otherwise H-covered Ge(110), band of the bend of SiH bonded to two Cl and Ge (the lower in wavenumber of 2 such; one mode per cell) at the reacting site after the step SiH2Cl2(g) → SiHCl2* + H* (at two bonded surface atoms (bare Ge and bare Ge)), 1.4 nm² cell | rev-vdW-DF2 (remark: not checked against measurements; the product may have lower forms) | I_IR per cell (E ⊥ surface): 63 km/mol
single Au atom on suspended pristine single-layer h-BN, 6% biaxial tension applied, at the saddle point for penetration through the sheet | r²SCAN+rVV10 | distance from the sheet's mid-plane: 1.24 Å | Au Bader charge: 0.02 e | site-projected moment of Au (Hirshfeld scheme): 0.39 μ_B | total magnetic moment: 1 μ_B | r_min(Au–B): 2.08 Å | r_min(Au–N): 2.16 Å
gaseous Hf(MeCp)(NMe2)⁻, doublet, anion of: (dimethylamido)(methylcyclopentadienyl)hafnium | ωB97X-D3(BJ) | q_Hirshfeld(Hf): 0.05 e | Hirshfeld charge on the MeCp ligand: -0.58 e | q_Hirshfeld(NMe2): -0.47 e | Hirshfeld ρ_s(Hf): 0.78 | sum of Hirshfeld atomic spin populations over the methylcyclopentadienyl (MeCp) ligand: 0.22 | Hirshfeld spin on the dimethylamide ligand: 0.00
AlN(0001) with three NH2 and one NH3 per four surface Al atoms, reaction N-H* + Ru(EtCp)(dmpd) → N-Ru(dmpd)* + EtCpH (Ru(EtCp)(dmpd) = (2,4-dimethylpentadienyl)(ethylcyclopentadienyl)ruthenium), cell footprint 1.00 nm² | r²SCAN+rVV10 (remark: crowded by its periodic images; the polar slab has an unscreened field) | d_TS(H–C) of the bond formed in the reaction: 1.08 Å | d_TS(Ru–N) of the bond formed in the reaction: 2.39 Å | d_TS(N–H) of the bond cleaved in the reaction: 2.74 Å | lower bound on the imaginary frequency of the transition state: 107 cm-1
gas-phase reaction InMe2(OiPr) + NH3 → InMe(NH2)(OiPr) + CH4 | transition-state theory on CCSD(T)//PBE0-D3(BJ) (remark: not checked against measurements; the barrier from the reactants' complex may be much higher) | log10 of the pseudo-first-order rate coefficient (s⁻¹) at 200 °C under 100 Pa of the co-reactant: -8.3 | log10 of the pseudo-first-order rate coefficient (s⁻¹) at 300 °C under 100 Pa of the co-reactant: -6.5 | log10 of the pseudo-first-order rate coefficient (s⁻¹) at 400 °C under 100 Pa of the co-reactant: -5.2
Ta_5 cluster on hydroxylated α-Al2O3(0001) with 15.3 bridging OH groups per nm², best structure from the search, no reaction with the substrate | r²SCAN+rVV10 (remark: this method missed its lab check; rests on an intact structure that is metastable against reacting with the surface) | energy released per atom when isolated adatoms aggregate into the cluster (positive if exothermic): 3.56 eV | energy to remove one atom from the cluster as an isolated adatom: 5.18 eV | formation energy per atom with respect to bulk metal: 3.25 eV | binding energy per atom relative to free atoms (positive = bound): 5.06 eV | dissociation energy into adsorbed 3-atom and 2-atom clusters: 6.92 eV
NbAs in I41md, free-standing 0.59 nm thick (001) film, 4 atomic layers, unlike faces with the top one Nb-terminated | PBEsol on rescaled r²SCAN geometries | N(E_F): 0.797 states/(eV atom)
hexagonal NiSb | r2SCAN (remark: not checked against measurements) | ρ₀λ product along a (constant mean free path approximation): 9.93 ×10⁻¹⁶ Ω m² | resistivity–mean free path product for transport along c, constant-λ approximation: 10.4 ×10⁻¹⁶ Ω m² | product of bulk resistivity and electron mean free path, averaged over current directions, with constant mean free path: 10.1 ×10⁻¹⁶ Ω m²
CH3NCCH2 adsorbed on the Ru (10-11) facet | optB88-vdW//rev-vdW-DF2 (remark: the same calculation in rev-vdW-DF2 missed its lab check on binding energies) | Gibbs adsorption energy within the harmonic approximation at 200 °C and 10 Pa: -1.93 eV | Gibbs adsorption energy within the harmonic approximation at 300 °C and 10 Pa: -1.63 eV | Gibbs adsorption energy within the harmonic approximation at 400 °C and 10 Pa: -1.34 eV
aqueous cleavage of the Si-O bond of SiH2(OSiH3)-OSiH3 (a cluster model of hydrogen silsesquioxane) by acid hydrolysis with H3O⁺, plus 3 explicit H2O, etchant conc. 1 M, proceeding associatively | ωB97M-V/SMD//B3LYP-D4 (remark: this method missed its lab check; probably too high, as the hydronium must stay beside the bond) | in vacuo electronic energy contribution to the free energy of activation at 25 °C: -8.4 kJ/mol | continuum solvation contribution to ΔG‡ at 25 °C: 30.2 kJ/mol | zero-point correction to the Gibbs free energy barrier at 25 °C: 3.2 kJ/mol | finite-temperature enthalpy correction to the Gibbs free energy barrier (without ZPVE) at 25 °C: -3.6 kJ/mol | contribution of the entropy of activation to ΔG‡ at 25 °C (−TΔS‡): 60.1 kJ/mol
gas-phase reaction NF2Cl → NF2 + Cl | ωB97M-V//PBE0-D3(BJ) (remark: not checked against measurements) | BDE at 298 K: 149.5 kJ/mol | ΔG (298 K, 1 bar): 110 kJ/mol | ΔG (500 K, 1 bar): 83 kJ/mol | ΔG (700 K, 1 bar): 56 kJ/mol
a-SiC:H with 42 at.% H (modeled as Si40C44H60), reaction Si-H + HCl → Si-Cl + H2 of one molecule with one Si-H bond, attack at a single representative 1.48 Å bond, on a four-coordinate Si with H at 1.48 Å and C at 1.92, 1.93 and 2.03 Å, departing H bound to 1 Si | r²SCAN+rVV10 (remark: not checked against measurements; the glass is a bond-switching model) | pre-reactive complex energy relative to the separated reactants (free molecule and empty glass): 0.24 eV